First-principles data

1. polar orthorhombic (Pca21) Hf0.75Zr0.25O2 with Ca on 6.25% of the cation sites and compensating vacancies on 3.12% of the O sites, stress-free, one quasi-random Hf23Zr7Ca2O62 cell, single domain, axis 1 the long one and 3 along the polarization as counted from fluorite: r2SCAN+rVV10 (remark: not checked against measurements) elastic constant C44 87 GPa, elastic constant C55 80 GPa, elastic constant C66 112 GPa
2. Y- and H-doped o-ZrO₂ (Pca2₁), Y on 6.25% of cation sites and H on 3.12% of anion sites, zero stress, single Zr₃₀Y₂O₆₂H₂ SQS, single domain, axis 1 ∥ long axis, axis 3 ∥ P (fluorite reference): HSE (remark: not checked against measurements) elastic constant C44 86 GPa, elastic constant C55 76 GPa, elastic constant C66 113 GPa
3. Sn-doped polar orthorhombic ZrO₂ (Pca2₁) with Sn on 6.25% of cation sites, (111) film with ε_xx = ε_yy = +2% in the film plane, one quasirandom Zr₃₀Sn₂O₆₄ supercell, monodomain, index 1 for the long axis, index 3 for the polarization direction relative to fluorite: r2SCAN+rVV10 (remark: not checked against measurements) elastic constant C44 81 GPa, elastic constant C55 58 GPa, elastic constant C66 101 GPa
4. polar Pca2₁ phase of ZrO₂ with 6.25 cat.% Sr and 6.25 cat.% W, zero stress, single Zr₂₈Sr₂W₂O₆₄ SQS, single domain, axis 1 ∥ long axis, axis 3 ∥ P (fluorite reference): DFT-LDA (remark: not checked against measurements) elastic constant C44 78 GPa, elastic constant C55 80 GPa, elastic constant C66 116 GPa